Simulation summary

With TASK, we obtain for interstitial H near the interface of amorphous SiO2 on β-Ga2O3(-201) (5.9 Å into the amorphous SiO2 from interface 2, bonded to 1 O at charge +1, bonded to 1 Si at charge -1) (remark: one site in one model; a metastable level in HSE06; its depth differs with its charge; the same calculation in HSE06 missed its lab check) a (+1/0) defect level above EV of β-Ga2O3 of 4.14 eV.
Calculations on an O vacancy with 2 H atoms added near the interface between amorphous Al2O3 and β-Ga2O3(-201) (3.1 Å from interface 1 on the amorphous Al2O3 side) with HSE (remark: one site in one model; a metastable level; its depth differs with its charge; this method missed its lab check) yield a (+3/+2) defect level above EV of β-Ga2O3 of 1.06 eV.